| Compound | Symmetry | System | Theory | Result |
|---|---|---|---|---|
| α-Al2O3 | - | silicon atom occupying an aluminum lattice site (Si_Al), C3-symmetric defect with net charge -1 | RPBE at r2SCAN's lattice | mean separation of the defect's silicon atom from 3 neighbouring oxygen atoms 1.730 angstrom |
| m-HfO2 | - | copper–silicon complex (Cu_i–Si_Hf), C1-symmetric defect with net charge -1 | RPBE at r2SCAN's lattice | mean separation of the defect's silicon atom from 3 neighbouring oxygen atoms 1.712 angstrom |
| ZnGaInO4 | P2/m | silicon–nitrogen complex (Si_Ga–N_O), Ga and Zn arranged in rows, defect of C1 symmetry in the 0 charge state | RPBE at r2SCAN's lattice | mean separation of the defect's silicon atom from 3 neighbouring oxygen atoms 1.681 angstrom; nitrogen–silicon bond distance in the defect center 1.703 angstrom |